Relaxed structures from a DFT study of interstitial C at the Si core of the Frank partial of vacancy type in SiC (P63mc)

They can include metastable forms and reference structures, such as a clean host or a free molecule. Learned potentials proposed many of the starting structures, and made any amorphous part.

The defect in the perfect supercell (C385Si384, charge -2), relaxed in r2SCAN:
769
Lattice="15.992 -20.1532 0 15.992 20.1532 0 0 0 12.3107" pbc="T T T"
C 18.03 -15.586 0.003
Si 16.079 -15.526 0.016
C 16.012 -13.288 0.001
C 10.651 -13.228 0
C 21.338 -13.221 0.001
Si 14.257 -12.643 0.001
Si 19.554 -12.586 0.002
C 8.88 -10.702 0
C 14.218 -10.718 0
C 19.554 -10.69 0.001
Si 10.661 -10.081 0
Si 15.995 -10.098 0.001
Si 21.324 -10.075 0
C 10.66 -8.19 0
C 15.992 -8.196 0
C 21.325 -8.186 0
Si 7.108 -7.558 0
Si 12.44 -7.566 0
Si 17.767 -7.565 0
Si 23.099 -7.558 0
C 7.108 -5.664 0
C 12.438 -5.667 0
C 17.767 -5.666 0
C 23.097 -5.663 -0.001
Si 5.331 -5.037 0
Si 10.662 -5.043 0
Si 15.991 -5.046 0
Si 21.32 -5.041 0
Si 26.649 -5.041 -0.001
C 5.334 -3.151 0
C 10.663 -3.153 0
C 15.99 -3.154 0
C 21.317 -3.152 -0.001
C 26.642 -3.158 -0.001
Si 3.556 -2.516 -0.001
Si 8.886 -2.52 0
Si 14.214 -2.524 0
Si 19.541 -2.522 0
Si 24.868 -2.521 -0.001
C 3.571 -0.628 -0.001
C 8.891 -0.625 0
C 14.215 -0.628 0
C 19.537 -0.627 0
C 24.855 -0.629 -0.001
Si 5.342 0.009 0
Si 10.665 -0.002 0
Si 15.99 -0.004 0
Si 21.314 -0.003 0
Si 26.634 -0.003 0
C 5.379 1.897 0
C 10.674 1.887 0
C 15.992 1.886 0
C 21.309 1.886 0
C 26.613 1.883 -0.001
Si 7.139 2.523 0
Si 12.446 2.518 0
Si 17.766 2.517 0
Si 23.087 2.517 0
Si 28.398 2.511 0.005
Si 2.145 2.681 0.023
C 7.14 4.417 0.001
C 12.448 4.413 0
C 17.768 4.413 0
C 23.088 4.412 -0.001
C 28.407 4.414 0.001
Si 5.357 5.04 0.002
Si 10.672 5.037 0
Si 15.994 5.037 0
Si 21.318 5.037 0
Si 26.645 5.031 -0.001
C 10.669 6.926 0
C 15.993 6.926 0
C 21.318 6.926 0
Si 8.889 7.557 0
Si 14.217 7.557 0
Si 19.544 7.558 0
Si 24.874 7.554 0
C 8.888 9.452 0
C 14.216 9.451 0
C 19.544 9.452 0
Si 10.662 10.075 0
Si 15.992 10.077 0
Si 21.322 10.076 0
C 10.661 11.962 -0.001
C 15.991 11.963 -0.001
C 21.322 11.964 0
Si 12.436 12.593 -0.001
Si 17.768 12.598 0
C 12.433 14.483 -0.001
C 17.767 14.489 -0.001
Si 15.988 15.118 -0.001
C 16.445 -17.406 0.14
Si 15.067 -17.635 1.53
Si 13.299 -15.105 1.55
C 13.311 -13.216 1.538
Si 11.549 -12.596 1.536
Si 16.876 -12.63 1.514
C 11.544 -10.699 1.538
C 16.886 -10.709 1.54
C 22.216 -10.697 1.541
Si 7.995 -10.079 1.539
Si 13.331 -10.094 1.533
Si 18.656 -10.085 1.542
C 7.995 -8.189 1.539
C 13.326 -8.196 1.538
C 18.658 -8.189 1.54
C 23.989 -8.188 1.539
Si 9.774 -7.561 1.539
Si 15.104 -7.568 1.538
Si 20.433 -7.56 1.539
Si 25.764 -7.558 1.539
C 9.773 -5.665 1.539
C 15.103 -5.668 1.539
C 20.432 -5.663 1.539
C 25.761 -5.666 1.539
Si 7.996 -5.04 1.539
Si 13.327 -5.046 1.539
Si 18.654 -5.043 1.538
Si 23.985 -5.039 1.539
C 2.667 -3.153 1.537
C 7.999 -3.151 1.539
C 13.326 -3.155 1.539
C 18.653 -3.153 1.538
C 23.98 -3.153 1.539
C 29.301 -3.172 1.546
Si 6.221 -2.516 1.539
Si 11.55 -2.523 1.539
Si 16.877 -2.524 1.538
Si 22.205 -2.521 1.539
Si 27.53 -2.52 1.539
C 0.896 -0.621 1.526
C 6.229 -0.623 1.541
C 11.553 -0.627 1.539
C 16.876 -0.628 1.539
C 22.197 -0.627 1.539
C 27.513 -0.633 1.542
Si 2.683 0.012 1.53
Si 8.003 0.001 1.541
Si 13.328 -0.004 1.539
Si 18.652 -0.003 1.538
Si 23.975 -0.002 1.539
Si 29.293 0.013 1.535
C 8.021 1.89 1.544
C 13.332 1.886 1.539
C 18.651 1.886 1.538
C 23.964 1.886 1.541
Si 9.789 2.519 1.541
Si 15.106 2.517 1.538
Si 20.427 2.517 1.538
Si 25.744 2.515 1.542
C 9.792 4.414 1.541
C 15.108 4.412 1.538
C 20.428 4.413 1.538
C 25.747 4.412 1.54
Si 8.014 5.039 1.543
Si 13.332 5.037 1.539
Si 18.656 5.037 1.538
Si 23.981 5.035 1.539
C 8.007 6.929 1.541
C 13.331 6.926 1.539
C 18.655 6.926 1.538
C 23.98 6.926 1.539
Si 6.225 7.559 1.542
Si 11.554 7.557 1.539
Si 16.881 7.558 1.538
Si 22.209 7.557 1.539
C 11.552 9.451 1.539
C 16.88 9.452 1.538
C 22.208 9.452 1.539
Si 7.997 10.076 1.539
Si 13.327 10.076 1.539
Si 18.657 10.077 1.538
C 13.326 11.962 1.539
C 18.657 11.964 1.538
Si 15.103 12.597 1.538
Si 20.434 12.597 1.538
C 15.1 14.487 1.538
C 20.434 14.49 1.538
Si 13.319 15.107 1.542
Si 18.656 15.118 1.538
Si 16.881 17.642 1.535
C 15.014 -15.729 1.599
Si 18.74 -15.051 1.563
C 18.69 -13.178 1.565
C 2.808 1.877 1.577
C 29.223 1.889 1.58
Si 4.531 2.523 1.575
C 4.515 4.422 1.566
Si 17.774 -17.622 3.024
Si 15.988 -20.144 3.06
C 15.995 -18.276 3.062
C 17.78 -15.725 3.055
Si 15.973 -15.124 3.059
C 10.651 -13.225 3.078
C 15.995 -13.229 3.077
C 21.341 -13.217 3.088
Si 14.218 -12.608 3.071
Si 19.558 -12.575 3.091
C 8.88 -10.701 3.078
C 14.216 -10.706 3.078
C 19.557 -10.684 3.088
Si 10.662 -10.081 3.077
Si 15.996 -10.091 3.073
Si 21.327 -10.073 3.081
C 10.66 -8.19 3.078
C 15.992 -8.194 3.078
C 21.326 -8.184 3.078
Si 7.107 -7.558 3.078
Si 12.44 -7.566 3.076
Si 17.767 -7.563 3.077
Si 23.1 -7.556 3.078
C 7.108 -5.664 3.078
C 12.438 -5.667 3.078
C 17.767 -5.665 3.078
C 23.097 -5.663 3.078
Si 5.33 -5.037 3.077
Si 10.662 -5.043 3.078
Si 15.99 -5.045 3.077
Si 21.32 -5.041 3.077
Si 26.649 -5.039 3.078
C 5.333 -3.151 3.078
C 10.663 -3.154 3.078
C 15.99 -3.154 3.077
C 21.316 -3.152 3.078
C 26.643 -3.155 3.079
Si 3.553 -2.514 3.078
Si 8.886 -2.521 3.078
Si 14.214 -2.524 3.077
Si 19.541 -2.522 3.077
Si 24.868 -2.519 3.078
C 3.562 -0.627 3.079
C 8.892 -0.626 3.08
C 14.215 -0.628 3.077
C 19.537 -0.627 3.078
C 24.857 -0.628 3.08
C 30.199 -0.625 3.068
Si 5.34 0.002 3.084
Si 10.666 -0.003 3.079
Si 15.99 -0.004 3.077
Si 21.313 -0.002 3.078
Si 26.635 0.003 3.078
C 5.391 1.886 3.108
C 10.675 1.886 3.08
C 15.991 1.885 3.077
C 21.308 1.886 3.078
C 26.604 1.887 3.094
Si 7.144 2.521 3.094
Si 12.447 2.517 3.079
Si 17.765 2.517 3.077
Si 23.085 2.518 3.079
Si 28.382 2.52 3.088
C 7.144 4.417 3.09
C 12.449 4.413 3.079
C 17.767 4.413 3.077
C 23.087 4.413 3.078
C 28.392 4.416 3.092
Si 5.367 5.044 3.094
Si 10.673 5.037 3.08
Si 15.994 5.037 3.077
Si 21.317 5.037 3.078
Si 26.636 5.035 3.084
C 10.67 6.927 3.079
C 15.993 6.926 3.077
C 21.317 6.927 3.078
Si 8.891 7.558 3.079
Si 14.218 7.558 3.077
Si 19.544 7.558 3.077
Si 24.874 7.556 3.078
C 8.889 9.453 3.078
C 14.217 9.451 3.077
C 19.544 9.452 3.078
Si 10.663 10.075 3.078
Si 15.992 10.077 3.077
Si 21.322 10.076 3.078
C 10.661 11.962 3.078
C 15.992 11.964 3.077
C 21.322 11.964 3.078
Si 12.437 12.594 3.079
Si 17.768 12.599 3.077
C 12.432 14.483 3.081
C 17.767 14.491 3.077
Si 15.989 15.12 3.075
C 15.988 17.003 3.074
Si 14.209 17.639 3.071
Si 15.105 -17.639 4.6
C 15.103 -15.744 4.621
Si 13.322 -15.125 4.613
Si 18.656 -15.12 4.608
C 13.325 -13.23 4.616
C 18.665 -13.225 4.619
Si 11.551 -12.603 4.615
Si 16.881 -12.605 4.611
C 11.548 -10.704 4.616
C 16.884 -10.703 4.618
C 22.219 -10.696 4.62
Si 7.995 -10.079 4.617
Si 13.33 -10.087 4.615
Si 18.658 -10.077 4.62
C 7.995 -8.189 4.617
C 13.326 -8.193 4.617
C 18.656 -8.186 4.619
C 23.989 -8.187 4.617
Si 9.774 -7.561 4.617
Si 15.104 -7.566 4.616
Si 20.432 -7.558 4.617
Si 25.764 -7.557 4.617
C 9.773 -5.665 4.617
C 15.103 -5.667 4.617
C 20.431 -5.663 4.616
C 25.761 -5.665 4.617
Si 7.996 -5.04 4.617
Si 13.327 -5.046 4.616
Si 18.654 -5.043 4.616
Si 23.984 -5.039 4.617
C 2.664 -3.151 4.616
C 7.999 -3.153 4.617
C 13.327 -3.155 4.617
C 18.652 -3.153 4.616
C 23.98 -3.152 4.617
C 29.313 -3.151 4.614
Si 6.22 -2.519 4.618
Si 11.551 -2.523 4.617
Si 16.877 -2.523 4.616
Si 22.204 -2.521 4.617
Si 27.536 -2.515 4.614
C 0.888 -0.625 4.61
C 6.229 -0.628 4.621
C 11.555 -0.628 4.617
C 16.875 -0.628 4.616
C 22.197 -0.627 4.617
C 27.532 -0.624 4.614
Si 2.664 0.011 4.611
Si 8.004 -0.002 4.62
Si 13.329 -0.004 4.617
Si 18.651 -0.003 4.616
Si 23.975 0 4.617
Si 29.315 0.006 4.608
C 2.669 1.897 4.604
C 8.025 1.886 4.628
C 13.334 1.885 4.616
C 18.648 1.886 4.615
C 23.96 1.887 4.622
C 29.305 1.89 4.614
Si 4.45 2.52 4.617
Si 9.791 2.518 4.623
Si 15.107 2.517 4.616
Si 20.423 2.518 4.615
Si 25.738 2.519 4.622
C 4.455 4.417 4.617
C 9.793 4.414 4.621
C 15.109 4.412 4.616
C 20.426 4.413 4.616
C 25.742 4.414 4.622
Si 8.016 5.04 4.624
Si 13.334 5.037 4.616
Si 18.654 5.037 4.616
Si 23.976 5.037 4.619
C 8.01 6.93 4.621
C 13.332 6.926 4.616
C 18.655 6.926 4.616
C 23.98 6.927 4.617
Si 6.229 7.561 4.621
Si 11.556 7.558 4.617
Si 16.88 7.558 4.616
Si 22.208 7.557 4.617
C 11.554 9.452 4.616
C 16.88 9.452 4.616
C 22.207 9.453 4.617
Si 8 10.077 4.618
Si 13.329 10.076 4.616
Si 18.656 10.078 4.616
C 13.328 11.963 4.617
C 18.656 11.965 4.616
Si 15.103 12.598 4.615
Si 20.433 12.598 4.616
C 15.101 14.491 4.615
C 20.433 14.491 4.616
Si 13.323 15.117 4.615
Si 18.655 15.119 4.616
Si 16.878 17.642 4.613
C 15.991 -18.266 6.153
Si 17.772 -17.635 6.154
C 17.774 -15.738 6.156
Si 15.988 -15.125 6.156
C 10.656 -13.228 6.155
C 15.995 -13.231 6.157
C 21.333 -13.224 6.156
Si 14.217 -12.607 6.156
Si 19.547 -12.599 6.156
C 8.882 -10.702 6.155
C 14.216 -10.706 6.156
C 19.551 -10.7 6.156
Si 10.663 -10.083 6.155
Si 15.995 -10.088 6.156
Si 21.324 -10.077 6.156
C 10.661 -8.192 6.156
C 15.991 -8.193 6.156
C 21.323 -8.187 6.155
Si 7.107 -7.558 6.155
Si 12.44 -7.565 6.156
Si 17.766 -7.56 6.156
Si 23.098 -7.558 6.155
C 7.107 -5.663 6.155
C 12.438 -5.668 6.156
C 17.766 -5.663 6.155
C 23.095 -5.664 6.154
Si 5.329 -5.037 6.155
Si 10.662 -5.044 6.156
Si 15.99 -5.044 6.155
Si 21.319 -5.041 6.155
Si 26.65 -5.037 6.154
C 5.33 -3.151 6.155
C 10.664 -3.154 6.156
C 15.989 -3.154 6.155
C 21.315 -3.152 6.155
C 26.646 -3.151 6.154
Si 3.55 -2.512 6.155
Si 8.887 -2.522 6.156
Si 14.214 -2.524 6.155
Si 19.54 -2.522 6.155
Si 24.87 -2.518 6.154
C 3.555 -0.62 6.155
C 8.894 -0.629 6.156
C 14.215 -0.628 6.155
C 19.535 -0.627 6.155
C 24.864 -0.625 6.154
C 30.201 -0.624 6.152
Si 0 0.003 6.152
Si 5.332 0.002 6.156
Si 10.668 -0.004 6.156
Si 15.99 -0.004 6.155
Si 21.311 -0.002 6.154
Si 26.646 0.003 6.153
C 5.343 1.889 6.157
C 10.681 1.885 6.157
C 15.992 1.885 6.155
C 21.302 1.886 6.154
C 26.635 1.889 6.154
Si 7.119 2.519 6.157
Si 12.45 2.517 6.156
Si 17.765 2.517 6.155
Si 23.076 2.519 6.154
Si 28.424 2.518 6.151
C 7.122 4.415 6.156
C 12.452 4.413 6.156
C 17.767 4.413 6.155
C 23.081 4.414 6.155
C 28.42 4.412 6.155
Si 5.336 5.037 6.156
Si 10.677 5.038 6.156
Si 15.994 5.037 6.155
Si 21.314 5.038 6.155
Si 26.646 5.033 6.155
C 10.672 6.927 6.156
C 15.993 6.926 6.155
C 21.316 6.927 6.155
Si 8.895 7.56 6.156
Si 14.218 7.558 6.155
Si 19.543 7.558 6.155
Si 24.875 7.554 6.155
C 8.892 9.455 6.156
C 14.217 9.451 6.155
C 19.543 9.453 6.155
Si 10.665 10.077 6.155
Si 15.992 10.078 6.155
Si 21.321 10.077 6.155
C 10.663 11.964 6.155
C 15.992 11.964 6.154
C 21.321 11.965 6.155
Si 12.438 12.597 6.154
Si 17.768 12.599 6.155
C 12.435 14.489 6.154
C 17.767 14.491 6.155
Si 15.989 15.12 6.154
C 15.989 17.003 6.153
Si 14.211 17.64 6.153
Si 15.105 -17.637 7.701
C 15.103 -15.744 7.694
Si 13.322 -15.126 7.698
Si 18.657 -15.119 7.703
C 13.325 -13.232 7.695
C 18.665 -13.225 7.694
Si 11.551 -12.604 7.696
Si 16.88 -12.608 7.703
C 11.549 -10.705 7.695
C 16.884 -10.706 7.696
C 22.219 -10.696 7.692
Si 7.996 -10.079 7.694
Si 13.33 -10.088 7.697
Si 18.658 -10.078 7.692
C 7.995 -8.19 7.694
C 13.326 -8.194 7.695
C 18.656 -8.187 7.693
C 23.989 -8.188 7.693
Si 9.774 -7.562 7.694
Si 15.104 -7.566 7.696
Si 20.432 -7.559 7.694
Si 25.764 -7.558 7.693
C 9.773 -5.666 7.694
C 15.103 -5.667 7.694
C 20.431 -5.663 7.694
C 25.76 -5.665 7.691
Si 7.996 -5.04 7.694
Si 13.327 -5.046 7.695
Si 18.654 -5.043 7.694
Si 23.984 -5.039 7.692
C 7.998 -3.153 7.694
C 13.327 -3.155 7.694
C 18.653 -3.153 7.694
C 23.979 -3.153 7.691
C 29.313 -3.152 7.692
C 2.664 -3.15 7.694
Si 6.22 -2.518 7.693
Si 11.551 -2.523 7.695
Si 16.877 -2.523 7.694
Si 22.204 -2.521 7.692
Si 27.536 -2.517 7.693
C 0.886 -0.625 7.695
C 6.228 -0.627 7.692
C 11.555 -0.628 7.695
C 16.875 -0.628 7.694
C 22.196 -0.627 7.692
C 27.53 -0.625 7.692
Si 2.663 0.009 7.699
Si 8.003 -0.002 7.692
Si 13.329 -0.004 7.695
Si 18.651 -0.003 7.694
Si 23.973 -0.001 7.69
Si 29.314 0.004 7.695
C 2.667 1.896 7.707
C 8.021 1.886 7.687
C 13.335 1.885 7.695
C 18.649 1.886 7.694
C 23.958 1.887 7.686
C 29.305 1.888 7.69
Si 4.449 2.519 7.696
Si 9.79 2.518 7.691
Si 15.107 2.517 7.695
Si 20.423 2.518 7.694
Si 25.734 2.518 7.683
C 4.455 4.416 7.695
C 9.792 4.413 7.691
C 15.109 4.412 7.694
C 20.426 4.413 7.694
C 25.743 4.414 7.688
Si 8.015 5.039 7.689
Si 13.335 5.037 7.694
Si 18.654 5.037 7.694
Si 23.977 5.037 7.691
C 8.009 6.929 7.691
C 13.332 6.926 7.694
C 18.654 6.926 7.694
C 23.98 6.927 7.693
Si 6.229 7.561 7.691
Si 11.556 7.558 7.694
Si 16.88 7.558 7.694
Si 22.208 7.557 7.694
C 11.554 9.452 7.694
C 16.88 9.452 7.694
C 22.208 9.453 7.694
Si 8 10.077 7.693
Si 13.329 10.076 7.693
Si 18.656 10.078 7.694
C 13.327 11.962 7.692
C 18.656 11.965 7.694
Si 15.103 12.598 7.693
Si 20.433 12.598 7.694
C 15.101 14.489 7.692
C 20.433 14.491 7.694
Si 13.323 15.117 7.692
Si 18.655 15.119 7.694
Si 16.877 17.641 7.694
Si 15.99 -20.149 9.245
C 15.992 -18.272 9.246
C 10.653 -13.227 9.233
C 15.994 -13.238 9.239
C 21.34 -13.217 9.225
Si 14.219 -12.612 9.241
Si 19.557 -12.576 9.222
C 8.881 -10.701 9.233
C 14.216 -10.709 9.234
C 19.557 -10.685 9.224
Si 10.663 -10.083 9.235
Si 15.996 -10.091 9.239
Si 21.327 -10.073 9.231
C 10.66 -8.192 9.233
C 15.992 -8.194 9.233
C 21.326 -8.184 9.232
Si 7.107 -7.558 9.233
Si 12.44 -7.566 9.235
Si 17.767 -7.563 9.234
Si 23.099 -7.557 9.232
C 7.107 -5.664 9.233
C 12.438 -5.668 9.233
C 17.767 -5.665 9.233
C 23.097 -5.663 9.232
Si 5.33 -5.037 9.233
Si 10.662 -5.043 9.233
Si 15.99 -5.045 9.233
Si 21.319 -5.041 9.233
Si 26.649 -5.041 9.23
C 5.332 -3.15 9.233
C 10.663 -3.154 9.233
C 15.99 -3.154 9.233
C 21.316 -3.152 9.232
C 26.641 -3.157 9.227
Si 3.553 -2.513 9.233
Si 8.886 -2.521 9.233
Si 14.214 -2.524 9.233
Si 19.541 -2.522 9.233
Si 24.867 -2.521 9.23
C 3.56 -0.624 9.234
C 8.892 -0.627 9.232
C 14.215 -0.628 9.233
C 19.537 -0.627 9.232
C 24.854 -0.629 9.228
C 30.197 -0.628 9.236
Si 5.338 0.002 9.23
Si 10.666 -0.003 9.232
Si 15.99 -0.004 9.233
Si 21.313 -0.003 9.232
Si 26.631 -0.001 9.228
C 5.379 1.886 9.213
C 10.675 1.886 9.231
C 15.992 1.885 9.234
C 21.308 1.886 9.232
C 26.595 1.884 9.21
Si 7.138 2.52 9.222
Si 12.447 2.517 9.232
Si 17.766 2.517 9.233
Si 23.085 2.517 9.23
Si 28.366 2.517 9.208
C 7.141 4.416 9.223
C 12.449 4.413 9.232
C 17.767 4.413 9.233
C 23.087 4.413 9.231
C 28.397 4.412 9.222
Si 5.364 5.044 9.22
Si 10.672 5.037 9.232
Si 15.994 5.037 9.233
Si 21.317 5.037 9.232
Si 26.639 5.035 9.228
C 10.67 6.927 9.232
C 15.993 6.926 9.233
C 21.317 6.926 9.232
Si 8.891 7.558 9.232
Si 14.218 7.558 9.233
Si 19.544 7.558 9.233
Si 24.875 7.555 9.233
C 8.889 9.453 9.232
C 14.216 9.451 9.233
C 19.544 9.452 9.232
Si 10.663 10.075 9.233
Si 15.992 10.077 9.232
Si 21.322 10.076 9.233
C 10.661 11.962 9.232
C 15.992 11.964 9.232
C 21.321 11.964 9.232
Si 12.436 12.593 9.23
Si 17.768 12.598 9.232
C 12.432 14.482 9.227
C 17.767 14.49 9.232
Si 15.988 15.117 9.232
C 15.987 17 9.231
Si 14.208 17.635 9.234
Si 17.772 -17.62 9.277
C 17.781 -15.726 9.255
Si 15.977 -15.134 9.258
Si 14.977 -17.681 10.738
C 15.037 -15.779 10.73
C 18.689 -13.179 10.75
C 29.182 1.871 10.717
Si 4.513 2.525 10.745
C 4.51 4.423 10.748
Si 13.313 -15.122 10.769
Si 18.737 -15.051 10.753
C 13.319 -13.23 10.774
Si 11.553 -12.602 10.776
Si 16.875 -12.631 10.8
C 11.546 -10.703 10.773
C 16.886 -10.71 10.771
C 22.216 -10.697 10.771
Si 7.995 -10.079 10.772
Si 13.332 -10.094 10.778
Si 18.656 -10.085 10.77
C 7.995 -8.189 10.772
C 13.327 -8.196 10.773
C 18.658 -8.189 10.771
C 23.989 -8.188 10.771
Si 9.774 -7.561 10.772
Si 15.104 -7.568 10.774
Si 20.432 -7.56 10.772
Si 25.764 -7.559 10.771
C 9.773 -5.665 10.772
C 15.102 -5.668 10.772
C 20.432 -5.664 10.771
C 25.761 -5.666 10.77
Si 7.996 -5.04 10.772
Si 13.327 -5.046 10.772
Si 18.654 -5.044 10.772
Si 23.985 -5.04 10.771
C 2.668 -3.155 10.772
C 7.999 -3.151 10.772
C 13.326 -3.155 10.772
C 18.653 -3.153 10.772
C 23.98 -3.153 10.77
C 29.3 -3.174 10.76
Si 6.221 -2.516 10.772
Si 11.55 -2.523 10.772
Si 16.877 -2.524 10.772
Si 22.204 -2.521 10.771
Si 27.526 -2.525 10.768
C 0.897 -0.634 10.773
C 6.23 -0.623 10.771
C 11.553 -0.627 10.772
C 16.876 -0.628 10.772
C 22.197 -0.627 10.771
C 27.505 -0.639 10.764
Si 2.675 0.012 10.782
Si 8.003 0.001 10.771
Si 13.328 -0.004 10.772
Si 18.652 -0.003 10.772
Si 23.974 -0.002 10.77
Si 29.28 -0.004 10.768
C 2.769 1.886 10.752
C 8.021 1.889 10.768
C 13.332 1.886 10.772
C 18.651 1.886 10.772
C 23.964 1.885 10.769
Si 9.789 2.519 10.77
Si 15.106 2.517 10.772
Si 20.427 2.517 10.771
Si 25.744 2.515 10.767
C 9.791 4.414 10.77
C 15.108 4.412 10.772
C 20.428 4.413 10.771
C 25.747 4.411 10.769
Si 8.013 5.039 10.769
Si 13.332 5.037 10.772
Si 18.656 5.037 10.772
Si 23.981 5.035 10.771
C 8.007 6.929 10.771
C 13.331 6.926 10.772
C 18.655 6.926 10.772
C 23.98 6.926 10.771
Si 6.225 7.559 10.77
Si 11.554 7.557 10.772
Si 16.881 7.558 10.772
Si 22.209 7.557 10.771
C 11.552 9.451 10.772
C 16.88 9.452 10.771
C 22.208 9.452 10.771
Si 7.997 10.076 10.771
Si 13.327 10.076 10.771
Si 18.657 10.077 10.771
C 13.326 11.962 10.77
C 18.657 11.964 10.771
Si 15.103 12.596 10.771
Si 20.434 12.597 10.772
C 15.1 14.486 10.77
C 20.435 14.489 10.772
Si 13.318 15.105 10.765
Si 18.657 15.116 10.772
Si 16.881 17.635 10.769
C 15.486 -18.502 12.266
C 30.127 -0.698 12.305
Si 31.898 -0.078 12.301
C 15.98 17 12.308
Si 14.178 17.604 12.308
